Q: What does HSE06 give for ordered In₀.₅Al₀.₅S [C2/m, monoclinic] (remark: doubtful: it includes the strain energy of another functional's geometry)?
A: The energy relative to the I4/mcm structure is 36.59 meV/atom.